DFT results

formula  space group  functional  ΔE vs. competing phases [meV/atom]
FeNiBr₄  P2₁  r²SCAN+U+rVV10  4
BaCoMnOS2  P21/m  DFT (r2SCAN)  12
CdAgBS₃  C222₁  r²SCANh  44
Fe₅Li₃O₁₂  R3  DFT (r2SCAN)  18